Computed values

Crystal	System	Functional	Remark	Result
oxygen vacancy in amorphous indium–gallium oxide (In:Ga atomic ratio 2:1)	site-averaged	HSE06 + transition-state theory with r2SCAN prefactors	a learned potential made the glass; not checked against measurements; leaves out hops that are too fast for the theory, which lowers the mean	common logarithm of the vacancy jump frequency in s⁻¹ over the lowest barrier, charge state +2, at 100 °C 5.1
an O vacancy holding one H in amorphous Sn-Zn oxide (Sn:Zn = 1:1)	mean over sites	r2SCAN + transition-state theory	a learned potential made the glass; not checked against measurements; in r2SCAN it would probably ionise first at some sites	log10 of the hop rate (s⁻¹) for the lowest-barrier jump of metal-bound H to form a hydroxyl, charge state +1, 100 °C 2.3; log10 of the hop rate (s⁻¹) for the lowest-barrier jump of metal-bound H to form a hydroxyl, charge state +1, 250 °C 5.4; log10 of the hop rate (s⁻¹) for the lowest-barrier jump of metal-bound H to form a hydroxyl, charge state +1, 400 °C 7.1
hydrogen interstitial defect in amorphous In-Sn-Zn oxide of metal composition In:Sn:Zn = 1:1:1	site-averaged	HISS + transition-state theory with r2SCAN prefactors	a learned potential made the glass; not checked against measurements; only 5 of 18 sites gave a value; a larger cell would probably lower r2SCAN's barrier at some sites	log10 of the hop rate (s⁻¹) for the lowest-barrier jump of metal-bound H to form a hydroxyl, charge state -1, 100 °C 4.4; log10 of the hop rate (s⁻¹) for the lowest-barrier jump of metal-bound H to form a hydroxyl, charge state -1, 250 °C 6.9; log10 of the hop rate (s⁻¹) for the lowest-barrier jump of metal-bound H to form a hydroxyl, charge state -1, 400 °C 8.2
interstitial hydrogen in amorphous indium–gallium–tin–zinc oxide, In:Ga:Sn:Zn = 2:1:1:2	site-averaged	DD-PBE0 + transition-state theory with r2SCAN prefactors	a learned potential made the glass; not checked against measurements	log10(rate/s⁻¹) at T = 100 °C, Grotthuss-type proton hop from O to O with the lowest barrier, charge +1 4.2; log10(rate/s⁻¹) at T = 250 °C, Grotthuss-type proton hop from O to O with the lowest barrier, charge +1 6.7; log10(rate/s⁻¹) at T = 400 °C, Grotthuss-type proton hop from O to O with the lowest barrier, charge +1 8.2
oxygen vacancy in amorphous gallium–zinc oxide (Ga:Zn atomic ratio 1:1)	site-averaged	DD-PBE0 + transition-state theory with r2SCAN prefactors	a learned potential made the glass; not checked against measurements	common logarithm of the vacancy jump frequency in s⁻¹ over the lowest barrier, charge state +2, at 100 °C 1.9
chlorine interstitial defect in amorphous In-Ga-Zn oxide of metal composition In:Ga:Zn = 5:1:3	site-averaged	HISS + transition-state theory with r2SCAN prefactors	a learned potential made the glass; not checked against measurements; a lower hop is often missed; one hop doesn't show how mobile it is	lg of the lowest-barrier Cl migration-hop rate in s⁻¹, charge -1, at 100 °C -10.2; lg of the lowest-barrier Cl migration-hop rate in s⁻¹, charge -1, at 250 °C -3.3; lg of the lowest-barrier Cl migration-hop rate in s⁻¹, charge -1, at 400 °C 0.4
interstitial F in amorphous In-Ga-Zn oxide (In:Ga:Zn = 1:3:6)	mean over sites	DD-PBE0 + transition-state theory with r2SCAN prefactors	a learned potential made the glass; not checked against measurements; a lower hop is often missed; one hop doesn't show how mobile it is; leaves out hops that are too fast for the theory, which lowers the mean	lg of the lowest-barrier F migration-hop rate in s⁻¹, charge -1, at 100 °C 1.0; lg of the lowest-barrier F migration-hop rate in s⁻¹, charge -1, at 250 °C 4.5; lg of the lowest-barrier F migration-hop rate in s⁻¹, charge -1, at 400 °C 6.4
fluorine interstitial defect in amorphous In-Ga-Zn oxide of metal composition In:Ga:Zn = 3:1:2	site-averaged	r2SCAN + transition-state theory	a learned potential made the glass; not checked against measurements; a lower hop is often missed; one hop doesn't show how mobile it is	lg of the lowest-barrier F migration-hop rate in s⁻¹, charge -1, at 100 °C -0.9; lg of the lowest-barrier F migration-hop rate in s⁻¹, charge -1, at 250 °C 3.1; lg of the lowest-barrier F migration-hop rate in s⁻¹, charge -1, at 400 °C 5.3